With PET-OMAD-S (machine-learned potential), we obtain for GaSbAl4N2P4 (Cm) an E_f of -0.46 eV/atom. With DFT-PBEsol, we obtain for Ba5V5O14 (P-3m1) ((0001) plane strained biaxially by +0.5%) an average DOS within approximately ±0.4 eV of the Fermi level of 0.395 states/eV per atom, a spin polarization P close to the Fermi level of 51.06 % and a maximum atom-resolved spin moment of 1.114 Bohr magnetons. With N12, we obtain for MnHfF6 (Fm-3m) (all spins aligned parallel) a magnetization M of 0.62 μB/atom. With DFT-r2SCAN, we obtain for CoNiGeSi (Pm) ((001) plane strained biaxially by +0.5%) an average volume per atom of 12.4 A^3/atom. With DFT-HSE06, we obtain for Co2Al3 (P-3m1) an average DOS within approximately ±0.2 eV of the Fermi level of 0.506 states/eV per atom. Calculations on ordered Cs0.5Rb0.5Na2As (Pmm2) with DFT-PBEsol yield a min. optical phonon freq. at Γ (imag. as negative) of 47.21 cm^-1. Calculations on V4Fe7RhSi4 (P-43m) with DFT-r2SCAN (remark: doubtful) yield an E_f of -0.35 eV/atom. Calculations on ZrCoNi (Cmcm) (lattice fixed to that of TaCoNi) with optB88-vdW yield an average DOS within approximately ±0.2 eV of the Fermi level of 0.791 states/eV per atom. Calculations on Sr2CuO2I (R-3m) (-2.4% biaxial strain in the (0001) plane, other dimensions held) with sX-LDA yield a calculated min. direct gap of 3.692 eV. Calculations on Co2RuNiCu3 (Fmm2) (ordered I4mm structure with 0% unlike-atom pairs) with DFT-r2SCAN yield an average DOS within approximately ±0.4 eV of the Fermi level of 0.754 states/eV per atom, a spin polarization P close to the Fermi level of -23.87 % and a maximum atom-resolved spin moment of 1.907 Bohr magnetons. With OFR2, we obtain for Mn2Hf3Si4 (C2/m) (+2.25% biaxial strain in the (001) plane, other dimensions held) an average DOS within approximately ±0.2 eV of the Fermi level of 0.548 states/eV per atom. Calculations on W2Au10Zn3Pd (Amm2) (-0.5% biaxial strain in the (001) plane) with DFT-r2SCAN yield an average volume per atom of 16.4 A^3/atom. Calculations on In3Ga3P2Sb3As (P1) with DFT-r2SCAN yield a calculated bandgap energy of 0.15 eV. Calculations on HMnOI (Pmc21) with DFT-PBEsol yield an electron effective mass m* of 0.34 m_0. Calculations on Mg2TlSbN4 (Pmn21) with evGW@r²SCAN yield a calculated bandgap energy of 1.68 eV. With PBEsol+DMFT, we obtain for Fe2Rh3Ge (P-3m1) (lattice fixed to that of Fe2Co3Ge) a calculated bandgap energy of 0.00 eV.